Computed values

SnInAgCu [P3m1], (11-20) face, 4.3 Å film by revPBE (remark: doubtful: it includes the strain energy of another functional's geometry) → surface energy 0.48 J/m2
ZrAs2 [Pnma], (010) face, 7.3 Å film by LDA → computed band gap 0.00 eV
LaSb2 [Cmce], (110) face, 9.0 Å film by PBE → surface energy 0.79 J/m2
AlGaP2 [P-4m2], neutral Al vacancy (V(Al)), 32-atom cell by PBEsol (remark: doubtful: the moment doesn't fit the electron count, so bands are partly filled on this k-mesh) → net spin moment of the cell 1.889 μB, largest spin moment on one atom 0.160 μB
beta-Sn3N4 by RPBE (remark: doubtful: it includes the strain energy of another functional's geometry) → formation energy 0.48 eV/atom
ferroelectric TaLiO3 [R3c], Zr-on-Ta substitution (Zr(Ta)), 1 in 8 by PBE → lattice constant a 5.209 Å, lattice constant c 14.02 Å, mean distance from the doped site to its 6 nearest neighbours 2.096 Å, change in volume per atom 1.307 %
rock-salt SnAs [Fm-3m], (110) face, 12.1 Å film by PBEsol → work function 4.52 eV
Nb5HfN6 [P-6m2], O-on-N substitution (O(N)) (site 3 of 3), 5.56% O by r²SCAN → lattice constant a 2.988 Å, lattice constant c 16.76 Å, mean distance from the doped site to its 6 nearest neighbours 2.259 Å, change in volume per atom 0.166 %
Cr7W6 [R-3m], (10-11) face, 12.4 Å film by r²SCAN (remark: doubtful) → work function 4.45 eV
Li3NbS4 [P-43m] by SCAN → volume 27.7 Å³/atom
Ga2NP [P-4m2], C substituting for N, 1 in 8 by MS2 (remark: doubtful: it includes the strain energy of another functional's geometry) → substitution energy 2.15 eV
TiZr3N2 [Amm2] by PBE → lattice constant a 3.242 Å, lattice constant b 7.677 Å, lattice constant c 7.349 Å
Bi2Sb4Te5Se4, two-dimensional crystal by PBE (remark: doubtful: it includes the strain energy of another functional's geometry) → energy of mixing from Bi2Sb4Te9 and Bi2Sb4Se9 as such sheets 11.72 meV/atom
Ge9Si11P [Cm], close pair by PBEsol (remark: doubtful) → interaction energy of the pair (negative for attraction) 0.263 eV
Ba2ScTaO6 [P4/mmm], neutral O vacancy (next to 2 Sc), 30-atom cell by PBE (remark: doubtful: the moment doesn't fit the electron count, so bands are partly filled on this k-mesh) → net spin moment of the cell 1.05 μB, largest spin moment on one atom 0.038 μB
AlBP2 [C2/m] by revPBE+D3(BJ) → density of states within about 0.4 eV of the Fermi level 0.081 states/eV per atom